Simulation summary

| crystal | theory | remark | spin-state energy of the triplet with respect to the singlet [kJ mol⁻¹] |
|---|---|---|---|
| gaseous Ru(OH)Cl3 | r2SCAN-D4//ωB97X-D3(BJ) | - | 16.1 |
| gaseous Mo(N(CH3)2)3(CH3) | PW6B95-D3(BJ)//ωB97X-D3(BJ) | a ground state's spin is unsure | 4.6 |